Simulation summary

wurtzite-type Ga0.75Sc0.25N with yttrium substituted on 8.33% of the cation sites (stress-free, one quasi-random Ga32Sc12Y4N48 cell, single domain) was studied in GGA-PBEsol (remark: not checked against measurements), where its elastic stiffness constant C11 equals 258 GPa, its elastic stiffness constant C12 equals 136 GPa, its elastic stiffness constant C13 equals 116 GPa, its elastic stiffness constant C33 equals 211 GPa and its elastic stiffness constant C44 equals 70 GPa.
The reaction Ru(tmm)(CO)3 → Ru(tmm)(CO)3* (between the inhibitors; Ru(tmm)(CO)3 = tricarbonyl(trimethylenemethane)ruthenium) at a full inhibitor layer of (dimethylamino)trimethylsilane (bound by SiMe3(NMe2) → SiC5H14N* + ½ H2; 2.0 per nm²) on Mo(110) (clean surface) (1.54 nm² cell) was studied in optB88-vdW//r²SCAN+rVV10 (remark: not checked against measurements; the inhibitors move aside, over an unknown barrier), where its reaction energy from the separated reactants to the adsorbed products equals -4.05 eV.